According to PBEsol on HSE06 geometries, a Cd–Sc defect pair (Cd_Ga–Sc_Ga) in alpha-GaN (0 charge state, S = 1/2, symmetry close to Cs) has a spin population summed over all Cd atoms of 0.04 electrons, a spin population summed over all Ga atoms of 0.00 electrons, a spin population summed over all N atoms of 0.95 electrons and a spin population summed over all Sc atoms of 0.01 electrons.